An ordered monolayer of the silanetriol C12H28O3Si (O-H* + R-Si(OH)3 → O-Si(OH)2R* + H2O, R = dodecyl) on hydroxylated rutile SnO2(110), with 4.7 terminal OH and 4.7 bridging OH per nm² (3.11 molecules per square nanometre, with 2 in the computational cell) was studied in rev-vdW-DF2 (remark: this kind of calculation missed its lab check; sensitive to the slab's thickness; such tilts were far too large; the silanes aren't cross-linked), where its average tilt of the tails away from the perpendicular to the surface equals 56 °.